Simulation summary

Crystal & Space group & Method & Result \\
\hline
tetragonal MoTiH$_4$ & P4/mmm & GGA-PBEsol & energy of formation -0.34 eV per atom \\
orthorhombic LaI$_2$Br & Cmcm & r2SCAN+rVV10 & energy of formation -1.94 eV per atom \\
LiAu3 & Pm-3m & GGA-PBEsol & net moment 0.00 μB per atom \\
LuTeCl & Pmmn & an independent-particle absorption spectrum (r2SCAN+D4, shifted to HSE06's gap) & electronic permittivity by independent particles 5.60; long-wave birefringence by independent particles 0.391; long-wave refractive index by independent particles 2.37; theoretical height of the onset of absorption above the band gap 1.04 eV \\
LiZn3 & P63/mmc & r²SCAN & density 6.11 g/cm³; energy above competing phases 1 meV/atom; states at Fermi level 0.20 per eV per atom \\
orthorhombic ZnKSb & Pnma & the Wannier-Mott model (on r2SCAN's masses and permittivity) & radius of the exciton by the Wannier-Mott model 49.7 Å; binding energy of the exciton by the Wannier-Mott model 0.012 eV \\
Ag2MgGeSe4 & I-42m & r²SCAN & energy of formation -0.53 eV per atom \\
NaAcS2 & P3m1 & r²SCAN & energy of formation -2.07 eV per atom \\